First-principles data

HSE gives a B-for-Ga substitution adjacent to a Ga vacancy in zinc-blende gallium arsenide in F-43m (charge -1, spin 1, about Cs symmetry, nucleus: As with 1 B at 2.16 Å and 3 Ga at 2.49 Å, 3.56 Å from the atom with the most spin) (remark: the isotropic part lacks core polarization; in a test radical the isotropic part was over 25% off the all-electron value) an isotropic ⁷⁵As hyperfine coupling a of 17.9 MHz and an axial ⁷⁵As hyperfine coupling b (A∥ = a + 2b) of 5.95 MHz.